r²SCAN gives ordered NiGe0.25Si0.75 (No. 11) a Ni rms displacement from equilibrium along a, ⟨u_a²⟩^(1/2), at 298 K of 0.065 Å, a root-mean-square displacement of nickel atoms along b at 298 K of 0.076 Å, a 298 K rms displacement ⟨u_c²⟩^(1/2) of nickel atoms of 0.066 Å, a Ge rms displacement from equilibrium along a, ⟨u_a²⟩^(1/2), at 298 K of 0.068 Å, a root-mean-square displacement of germanium atoms along b at 298 K of 0.069 Å and a 298 K rms displacement ⟨u_c²⟩^(1/2) of germanium atoms of 0.070 Å. r²SCAN gives Ag6GeO4(SO4) (I41/amd) a 298 K rms displacement ⟨u_c²⟩^(1/2) of silver atoms of 0.115 Å, a r.m.s. amplitude of thermal vibration of Ag transverse to the c-axis at T = 298 K of 0.118 Å, a 298 K rms displacement ⟨u_c²⟩^(1/2) of germanium atoms of 0.088 Å, a r.m.s. amplitude of thermal vibration of Ge transverse to the c-axis at T = 298 K of 0.088 Å, a 298 K rms displacement ⟨u_c²⟩^(1/2) of sulfur atoms of 0.100 Å and a r.m.s. amplitude of thermal vibration of S transverse to the c-axis at T = 298 K of 0.092 Å. r2SCAN+rVV10 gives Bi4MgTe7 (No. 164) a 298 K rms displacement ⟨u_c²⟩^(1/2) of bismuth atoms of 0.131 Å, a r.m.s. amplitude of thermal vibration of Bi transverse to the c-axis at T = 298 K of 0.111 Å, a 298 K rms displacement ⟨u_c²⟩^(1/2) of magnesium atoms of 0.134 Å, a r.m.s. amplitude of thermal vibration of Mg transverse to the c-axis at T = 298 K of 0.122 Å, a 298 K rms displacement ⟨u_c²⟩^(1/2) of tellurium atoms of 0.116 Å and a r.m.s. amplitude of thermal vibration of Te transverse to the c-axis at T = 298 K of 0.104 Å. r²SCAN gives Sr2ZnUO6 (P21/c) a U rms displacement from equilibrium along a, ⟨u_a²⟩^(1/2), at 298 K of 0.064 Å, a root-mean-square displacement of uranium atoms along b at 298 K of 0.063 Å, a 298 K rms displacement ⟨u_c²⟩^(1/2) of uranium atoms of 0.062 Å, an O rms displacement from equilibrium along a, ⟨u_a²⟩^(1/2), at 298 K of 0.097 Å, a root-mean-square displacement of oxygen atoms along b at 298 K of 0.100 Å and a 298 K rms displacement ⟨u_c²⟩^(1/2) of oxygen atoms of 0.097 Å. r²SCAN predicts that CaZr2TeO8 (No. 65) has a Te rms displacement from equilibrium along a, ⟨u_a²⟩^(1/2), at 298 K of 0.048 Å, a root-mean-square displacement of tellurium atoms along b at 298 K of 0.055 Å, a 298 K rms displacement ⟨u_c²⟩^(1/2) of tellurium atoms of 0.049 Å, an O rms displacement from equilibrium along a, ⟨u_a²⟩^(1/2), at 298 K of 0.093 Å, a root-mean-square displacement of oxygen atoms along b at 298 K of 0.085 Å and a 298 K rms displacement ⟨u_c²⟩^(1/2) of oxygen atoms of 0.072 Å. r²SCAN predicts that hexagonal Y2O3 (No. 164) has a 298 K rms displacement ⟨u_c²⟩^(1/2) of yttrium atoms of 0.069 Å, a r.m.s. amplitude of thermal vibration of Y transverse to the c-axis at T = 298 K of 0.072 Å, a 298 K rms displacement ⟨u_c²⟩^(1/2) of oxygen atoms of 0.086 Å and a r.m.s. amplitude of thermal vibration of O transverse to the c-axis at T = 298 K of 0.088 Å. r²SCAN gives LaAgOS (P4bm) a 298 K rms displacement ⟨u_c²⟩^(1/2) of silver atoms of 0.139 Å, a r.m.s. amplitude of thermal vibration of Ag transverse to the c-axis at T = 298 K of 0.165 Å, a 298 K rms displacement ⟨u_c²⟩^(1/2) of lanthanum atoms of 0.085 Å, a r.m.s. amplitude of thermal vibration of La transverse to the c-axis at T = 298 K of 0.077 Å, a 298 K rms displacement ⟨u_c²⟩^(1/2) of oxygen atoms of 0.099 Å and a r.m.s. amplitude of thermal vibration of O transverse to the c-axis at T = 298 K of 0.081 Å. r²SCAN gives ordered Mg0.25Zn0.75O (No. 8) a Mg rms displacement from equilibrium along a, ⟨u_a²⟩^(1/2), at 298 K of 0.085 Å, a root-mean-square displacement of magnesium atoms along b at 298 K of 0.078 Å, a 298 K rms displacement ⟨u_c²⟩^(1/2) of magnesium atoms of 0.080 Å, a Zn rms displacement from equilibrium along a, ⟨u_a²⟩^(1/2), at 298 K of 0.087 Å, a root-mean-square displacement of zinc atoms along b at 298 K of 0.085 Å and a 298 K rms displacement ⟨u_c²⟩^(1/2) of zinc atoms of 0.084 Å.